Calculated properties

* borophosphosilicate glass with a 3:2:14 molar ratio of boron to phosphorus to silicon (model composition Si28B6P4O75), reaction P-O + CH3OH → P-OCH3 + H-O of one molecule with one P-O bond, one low-TS site: 1.56 Å P–O bond, target P with 4 O nearest neighbours, departing O with 1 P and 1 Si nearest neighbours at an angle of 147° to the bond, after reaction (product): r2SCAN+rVV10 (remark: the glass is a bond-switching model) Bader atomic charge Q of the attacked phosphorus centre 3.77 e, q_Bader(leaving O) -1.54 e, partial charge (Bader) on the molecule's O -1.37 e, Bader charge of the transferred hydrogen 0.71 e
* excess fluorine atom in a-W4N, mean across supercells: r2SCAN on a learned potential's geometries (remark: a learned potential made the glass; too high, as those sites weren't relaxed in DFT) median relative energy of the remaining sites above the ground-state site 2.76 eV
* otherwise hydrogen-terminated Si(001) 2x1 surface, reaction B(CH3)3(g) → B(CH3)2* + CH3* (dissociative adsorption) at neighbouring atoms of two dimers in one row (bare Si and bare Si), in-plane supercell area 2.36 nm²: HSE06-D3(BJ)//r2SCAN+rVV10 (remark: r2SCAN+rVV10 missed its lab check on barriers) surface reaction barrier from the adsorbed reactant, E_act 0.16 eV, apparent activation energy (TS relative to the separated reactants) -0.41 eV, reverse activation energy 1.99 eV, maximum uphill energy along the reaction pathway, from any state to any later one 0.16 eV
* amorphous oxide of In and Ga in the atomic ratio 1:2, Ga atom (bonded to 4 O at 1.79 to 1.93 Å), quenched sample no. 6, free of defects: r2SCAN (remark: such values missed their lab check; a learned potential made the glass) gallium-71 quadrupolar coupling C_Q 24.6 MHz, asymmetry ηQ of the quadrupole coupling tensor 0.47
* OH-covered wurtzite ZnO(0001) with 5.6 bridging OH groups per nm², reaction O-H* + InMe2(dmp) → O-InMe(dmp)* + CH4 (first ligand exchange; dmp = 3-dimethylaminopropyl), in-plane supercell area 1.08 nm²: transition-state theory on rev-vdW-DF2//r2SCAN+rVV10 (remark: r2SCAN+rVV10 missed its lab check on barriers; the polar slab has an unscreened field) lg(k/s⁻¹), intermediate → TS, at 100 °C 1.6, lg(k/s⁻¹), intermediate → TS, at 200 °C 4.0, lg(k/s⁻¹), intermediate → TS, at 300 °C 5.6, lg(k/s⁻¹), intermediate → TS, at 400 °C 6.7
* 4H-SiC, titanium-on-silicon substitution adjacent to a nitrogen-on-carbon substitution (Ti_Si–N_C), 4H polytype, charge 0, spin 1/2, on the hexagonal site of C and the quasi-cubic site of Si, about Cs symmetry, nucleus: Ti with 3 C at 2.01 to 2.13 Å and 1 N at 2.11 Å, part of the defect and with the most spin: DD-PBE0 on HSE06 geometries (remark: transition-metal guests' couplings missed their lab check; the orbital term is left out, and may be large) ⁴⁷Ti anisotropic hyperfine coupling b (A∥ = a + 2b) 12.2 MHz
* SiH3N(CH3)2(ads) → SiH2N(CH3)2(ads) + H(ads) on iPr-dad-precovered (0.6 nm⁻²) Ni/Si-terminated NiSi(111), 1.54 nm² cell, iPr-dad: 1,4-diisopropyl-1,4-diazabutadiene: rev-vdW-DF2 TS Si···H distance (bond cleavage) 2.24 Å, absolute value of the transition-state imaginary frequency, frozen slab 430 cm-1, net adsorbate charge at the transition state from Bader analysis -0.51 e, zero-point vibrational energy correction to the forward reaction barrier -0.04 eV
* zincblende BAs, germanium in an interstitial position (Ge_i), at the global minimum of its migration energy profile: HSE06 (remark: not checked against measurements) relaxation volume of the defect with charge 0 30.8 Å^3